First-principles data

A dilute Tl dopant in epsilon1-copper germanide [Pmmn] was studied in r²SCAN, where its E_sol(Tl_Ge) equals 1.04 eV, its solution energy of Tl on the Ge site at saturation equals 1.04 eV, its ΔV per Tl-for-Ge substitution equals 8.5 Å^3 and its Tl_Ge–vacancy binding energy equals 0.18 eV.